According to PBEsol+DMFT, CsCoSe2 (space group C2/m) has a max. long-lived d moment (PM state) of 0.000 μB and a maximum equal-time d-shell moment of 1.323 μB.